Computed values

According to HSE06 on r2SCAN geometries, a Ga atom (bonded to 4 O at 1.84 to 1.91 Å) in amorphous oxide with a metal composition of In:Ga:Zn = 1:3:2 (non-defective cell, melt-quench realization 3) (remark: such values missed their lab check; a learned potential made the glass) has a quadrupole coupling C_Q of ⁷¹Ga of 9.0 MHz. According to DFT-r2SCAN, a Ga atom (bonded to 4 O; 2.07 Å from the defect) at an O vacancy (charge +2; the missing O was bonded to 3 In and 1 Ga; nearest metals Ga at 2.1 Å, In at 2.5 Å, In at 2.5 Å, In at 2.6 Å and Zn at 2.8 Å) in amorphous oxide with a metal composition of In:Ga:Zn = 4:1:1 (remark: such values missed their lab check; a learned potential made the glass; the sign means little, as η is near 1) has a quadrupole coupling C_Q of ⁷¹Ga of 20.4 MHz and a field-gradient asymmetry η of 0.96.